Computed values

When Ti$_{\mathrm{Hf}}$ (site 3 of 5) in Hf$_{5}$ZrC$_{3}$N$_{3}$ in P3m1 (1 out of 15) is calculated with r2SCAN meta-GGA, the density of states within about 0.4 eV of the Fermi level is 0.213 states/eV per atom. When La$_{2}$Ni$_{2}$GeSi in P4mm is calculated with r2SCAN-L, the density of states within about 0.4 eV of the Fermi level is 0.819 states/eV per atom. When Y substituting for Ta (7-fold site) in Ta3B4 in Immm (1 in 15) is calculated with DFT (PBEsol), the density of states within about 0.4 eV of the Fermi level is 0.246 states/eV per atom. We ran DFT-LDA on N substituting for S (site 4 of 4) in Ta2CuS4 in P3m1 (1 in 16) and found that its density of states within about 0.4 eV of the Fermi level is 0.399 states/eV per atom. We ran DFT (PBEsol) on In2ScAg3 in P4/mmm and found that its density of states within about 0.4 eV of the Fermi level is 0.499 states/eV per atom. When Cl$_{\mathrm{N}}$ in V$_{3}$Ga$_{2}$N in P4$_{1}$32 (1 out of 4) is calculated with r2SCAN meta-GGA, the density of states within about 0.4 eV of the Fermi level is 0.662 states/eV per atom. When Cl$_{\mathrm{O}}$ in CaCu$_{6}$O$_{8}$ in Fm$\bar{3}$m (1 out of 32) is calculated with PBEsol+U, the density of states within about 0.4 eV of the Fermi level is 0.439 states/eV per atom. We ran mBEEF on Y6BiO12 in R-3 and found that its density of states within about 0.4 eV of the Fermi level is 0.587 states/eV per atom. When Sc$_{5}$In$_{2}$Al in Fmmm is calculated with vdW-DF3-opt2, the density of states within about 0.4 eV of the Fermi level is 1.208 states/eV per atom. We ran HSE06 hybrid DFT on Hf$_{4}$TiW in Amm2 and found that its density of states within about 0.4 eV of the Fermi level is 0.817 states/eV per atom and its energy of mixing from Ti5W and Hf5W in the Cmmm structure is 44.48 meV/atom. We ran DFT (PBEsol) on Os substituting for Fe (next to 3 Co, 7 Fe and 4 Ga) in Fe4CoGa2 in R-3m (1 in 16) and found that its density of states within about 0.4 eV of the Fermi level is 0.869 states/eV per atom, its spin polarisation near the Fermi level is 3.62 % and its largest spin moment on one atom is 2.221 μB. We ran r2SCAN meta-GGA on Al$_{\mathrm{Sn}}$ (site 1 of 4) in ordered Sn$_{0.5}$Ge$_{0.5}$ in R3m (1 out of 16) and found that its density of states within about 0.4 eV of the Fermi level is 0.134 states/eV per atom. When PdNi$_{7}$ in Fm$\bar{3}$m is calculated with optPBE-vdW, the density of states within about 0.4 eV of the Fermi level is 1.515 states/eV per atom and the largest spin moment on one atom is 0.678 μB. We ran DFT (PBEsol) on Zn$_{2}$VO$_{4}$ in Imma and found that its density of states within about 0.4 eV of the Fermi level is 0.402 states/eV per atom, its spin polarisation near the Fermi level is 84.11 % and its largest spin moment on one atom is 0.811 μB. When Hg$_{\mathrm{Zn}}$ in ScPt$_{6}$Zn in P4/mmm (1 out of 4) is calculated with HSE06 hybrid DFT, the density of states within about 0.4 eV of the Fermi level is 0.571 states/eV per atom. We ran HSE06 hybrid DFT on Ba$_{3}$Cr$_{2}$O$_{8}$ in R$\bar{3}$m and found that its density of states within about 0.4 eV of the Fermi level is 0.344 states/eV per atom, its spin polarisation near the Fermi level is 100 % and its largest spin moment on one atom is 0.876 μB. We ran DFT (PBEsol) on O$_{\mathrm{i}}^{0}$ in LaGe$_{5}$ in Immm (supercell of 24 atoms) and found that its density of states within about 0.4 eV of the Fermi level is 0.410 states/eV per atom. We ran r2SCAN meta-GGA on CoPdNi$_{14}$ in Amm2 and found that its density of states within about 0.4 eV of the Fermi level is 1.157 states/eV per atom, its spin polarisation near the Fermi level is -74.58 % and its largest spin moment on one atom is 2.047 μB. We ran WC on Be$_{\mathrm{Si}}$ in Co$_{2}$AlSi$_{2}$ in P$\bar{3}$m1 (x_Be = 25%) and found that its density of states within about 0.4 eV of the Fermi level is 0.594 states/eV per atom. When C$_{\mathrm{i}}^{0}$ in Ag$_{2}$GaAl$_{6}$ in C2/m (supercell of 27 atoms) is calculated with HSE06 hybrid DFT, the density of states within about 0.4 eV of the Fermi level is 0.310 states/eV per atom. When Cu$_{\mathrm{Pd}}$ (4-fold site) in Pd$_{3}$Te$_{4}$ in I4$_{1}$/amd (1 out of 12) is calculated with DFT (PBEsol), the density of states within about 0.4 eV of the Fermi level is 0.549 states/eV per atom. When a neutral Se vacancy (next to 1 Mo and 2 V) in Mo3VS6Se2 in Pm (24-atom cell) is calculated with r2SCAN+D3(BJ) (remark: doubtful: the average over energy may be far from the value at the Fermi level itself, and can even change the other way), the density of states within about 0.4 eV of the Fermi level is 0.205 states/eV per atom. When Sb substituting for Mn in θ-MnN in I4/mmm (1 in 16) is calculated with HSE06 hybrid DFT, the density of states within about 0.4 eV of the Fermi level is 0.175 states/eV per atom, the spin polarisation near the Fermi level is 22.19 %, the net spin moment of the cell is 3.216 μB and the largest spin moment on one atom is 4.142 μB. We ran r2SCAN meta-GGA on a neutral Pd vacancy (site 2 of 2) in BaPd3Ge in Imma (30-atom cell) and found that its density of states within about 0.4 eV of the Fermi level is 0.399 states/eV per atom.